Calculated properties

At the LAK level, a (110) slab of chalcopyrite BeSiAs$_{2}$ (I$\bar{4}$2d) (15.1 Å slab) (remark: doubtful: it includes the strain energy of another functional's geometry) shows a surface energy γ of 1.02 J m-2.
According to MACE-MPA-0 (machine-learned potential), a (110) slab of CoPtAgAl (F$\bar{4}$3m) (6.4 Å slab) has a surface energy γ of 1.20 J m-2.